Calculated properties

Ca2NiSi (space group R3m)
functional: r2SCAN+rVV10
energy of exfoliation: 52.6 meV/Å²
E_exfoliation: 181 meV/atom
Φ_monolayer: 2.99 eV
vertical distance between the top and bottom atoms of a layer: 3.59 Å
single-layer strain on separation from the parent crystal: 2.0 %

BiInTeS2 (space group P21/m)
functional: r2SCAN+rVV10
energy of exfoliation: 44.2 meV/Å²
E_exfoliation: 187 meV/atom
exfoliation energy without layer relaxation: 58.4 meV/Å²

CeHIBr (space group P-3m1)
functional: r2SCAN+rVV10
energy of exfoliation: 13.4 meV/Å²
E_exfoliation: 49 meV/atom
vertical distance between the top and bottom atoms of a layer: 4.11 Å
single-layer strain on separation from the parent crystal: 0.0 %
bulk interlayer spacing: 7.36 Å
shortest distance between atoms in adjacent layers: 3.87 Å

GeSb (space group C2/m)
functional: r2SCAN+rVV10
energy of exfoliation: 20.3 meV/Å²
E_exfoliation: 83 meV/atom
monolayer IP: 5.17 eV

TaSe2 (space group R3m), layer: kind 2 of 2
functional: r2SCAN+rVV10
energy of exfoliation: 24.4 meV/Å²
E_exfoliation: 85 meV/atom
monolayer DOS at EF: 0.46 per eV per atom
Φ_monolayer: 5.46 eV
monolayer total magnetic moment: 0.81 μB per formula unit

Sc2Te3 (space group R-3m)
functional: r2SCAN+rVV10
energy of exfoliation: 18.6 meV/Å²
E_exfoliation: 55 meV/atom
monolayer IP: 5.65 eV

ZrSnSe2S2 (space group Pmn21)
functional: r2SCAN+rVV10
energy of exfoliation: 16.4 meV/Å²
E_exfoliation: 67 meV/atom
monolayer IP: 6.54 eV

C4H13N3NiO6V2 (space group P-1)
functional: r2SCAN+rVV10
energy of exfoliation: 14.2 meV/Å²
E_exfoliation: 14 meV/atom
monolayer IP: 4.60 eV
monolayer electron affinity χ: 2.85 eV

Ta2PdSe4S2 (space group C2/m)
functional: r2SCAN+rVV10
energy of exfoliation: 22.8 meV/Å²
E_exfoliation: 80 meV/atom
monolayer DOS at EF: 0.17 per eV per atom
monolayer band overlap: 0.38 eV
Φ_monolayer: 5.36 eV

As2O3 (space group C2)
functional: r2SCAN+rVV10
energy of exfoliation: 14.2 meV/Å²
E_exfoliation: 53 meV/atom
monolayer IP: 6.28 eV
monolayer electron affinity χ: 1.79 eV

KLiPbS2 (space group C2/m)
functional: r2SCAN+rVV10
energy of exfoliation: 17.1 meV/Å²
E_exfoliation: 61 meV/atom
exfoliation energy from a more stable stacking: 17.6 meV/Å²

Ba3Au2 (space group R-3m)
functional: r2SCAN+rVV10
energy of exfoliation: 36.0 meV/Å²
E_exfoliation: 136 meV/atom
monolayer DOS at EF: 0.85 per eV per atom
Φ_monolayer: 2.65 eV
vertical distance between the top and bottom atoms of a layer: 7.33 Å

Hf2SbTe2 (space group R-3m)
functional: r2SCAN+rVV10
energy of exfoliation: 21.9 meV/Å²
E_exfoliation: 61 meV/atom
monolayer DOS at EF: 0.33 per eV per atom
Φ_monolayer: 4.61 eV
vertical distance between the top and bottom atoms of a layer: 6.85 Å

AgSeF5 (space group Pnma)
functional: r2SCAN+rVV10
energy of exfoliation: 19.1 meV/Å²
E_exfoliation: 33 meV/atom
monolayer IP: 7.28 eV
monolayer electron affinity χ: 3.73 eV
vertical distance between the top and bottom atoms of a layer: 6.42 Å

In2Se5 (space group Cc)
functional: r2SCAN+rVV10
energy of exfoliation: 21.2 meV/Å²
E_exfoliation: 96 meV/atom
monolayer IP: 5.58 eV
monolayer electron affinity χ: 3.66 eV

GaS (space group P63/mmc)
functional: r2SCAN+rVV10
energy of exfoliation: 15.2 meV/Å²
E_exfoliation: 42 meV/atom
monolayer IP: 6.49 eV
monolayer electron affinity χ: 3.69 eV

Ti4CTe5 (space group C2/m)
functional: r2SCAN+rVV10
energy of exfoliation: 28.3 meV/Å²
E_exfoliation: 75 meV/atom
monolayer DOS at EF: 0.47 per eV per atom
Φ_monolayer: 4.65 eV
vertical distance between the top and bottom atoms of a layer: 5.51 Å

TaPdTe2 (space group P21/c)
functional: r2SCAN+rVV10
energy of exfoliation: 24.5 meV/Å²
E_exfoliation: 81 meV/atom
monolayer DOS at EF: 0.41 per eV per atom
Φ_monolayer: 4.47 eV
vertical distance between the top and bottom atoms of a layer: 4.81 Å

Zr3IBr7 (space group P3m1)
functional: r2SCAN+rVV10
energy of exfoliation: 11.7 meV/Å²
E_exfoliation: 51 meV/atom
vacuum potential jump across the isolated layer: 0.16 eV
monolayer total magnetic moment: 2 μB per formula unit

ZrNCl (space group R-3m)
functional: r2SCAN+rVV10
energy of exfoliation: 15.4 meV/Å²
E_exfoliation: 29 meV/atom
monolayer IP: 6.95 eV
monolayer electron affinity χ: 4.76 eV

CsHg5Cl11 (space group C2/m)
functional: r2SCAN+rVV10
energy of exfoliation: 22.8 meV/Å²
E_exfoliation: 90 meV/atom
monolayer IP: 7.55 eV

Ba2Cd (space group I4/mmm)
functional: r2SCAN+rVV10
energy of exfoliation: 40.2 meV/Å²
E_exfoliation: 241 meV/atom
monolayer DOS at EF: 0.91 per eV per atom
Φ_monolayer: 2.87 eV
vertical distance between the top and bottom atoms of a layer: 3.99 Å

BiSe2 (space group C2/m)
functional: r2SCAN+rVV10
energy of exfoliation: 17.7 meV/Å²
E_exfoliation: 96 meV/atom
monolayer IP: 5.62 eV

Pd3PtTe8 (space group C2/m)
functional: r2SCAN+rVV10
energy of exfoliation: 36.2 meV/Å²
E_exfoliation: 171 meV/atom
monolayer IP: 4.77 eV

C7H6CuN5 (space group P21)
functional: r2SCAN+rVV10
energy of exfoliation: 17.1 meV/Å²
E_exfoliation: 24 meV/atom
monolayer IP: 3.56 eV
monolayer electron affinity χ: 1.75 eV

LiPb2BiO4 (space group Pmmn)
functional: r2SCAN+rVV10
energy of exfoliation: 16.5 meV/Å²
E_exfoliation: 64 meV/atom
exfoliation energy from a more stable stacking: 21.1 meV/Å²
vacuum potential jump across the isolated layer: 0.53 eV

La8CN3 (space group C2/m)
functional: r2SCAN+rVV10
energy of exfoliation: 79.2 meV/Å²
E_exfoliation: 314 meV/atom
monolayer DOS at EF: 0.54 per eV per atom
Φ_monolayer: 3.63 eV
monolayer total magnetic moment: 0.44 μB per formula unit

HfP2S8 (space group C2/m)
functional: r2SCAN+rVV10
energy of exfoliation: 14.2 meV/Å²
E_exfoliation: 68 meV/atom
monolayer IP: 5.97 eV
monolayer electron affinity χ: 4.78 eV

IrSbSe4 (space group C2/m)
functional: r2SCAN+rVV10
energy of exfoliation: 19.2 meV/Å²
E_exfoliation: 78 meV/atom
exfoliation energy from a more stable stacking: 19.7 meV/Å²

MoF4 (space group P1)
functional: r2SCAN+U+rVV10
energy of exfoliation: 16.5 meV/Å²
E_exfoliation: 42 meV/atom
vacuum potential jump across the isolated layer: 0.95 eV
vertical distance between the top and bottom atoms of a layer: 2.64 Å
bulk interlayer spacing: 4.80 Å

YCoB (space group P4/nmm)
functional: r2SCAN+rVV10
energy of exfoliation: 121.2 meV/Å²
E_exfoliation: 250 meV/atom
monolayer DOS at EF: 0.34 per eV per atom
Φ_monolayer: 3.46 eV
monolayer total magnetic moment: 0.73 μB per formula unit

NiPS3 (space group C2/m)
functional: r2SCAN+rVV10
energy of exfoliation: 18.1 meV/Å²
E_exfoliation: 53 meV/atom
monolayer IP: 6.28 eV
monolayer electron affinity χ: 4.59 eV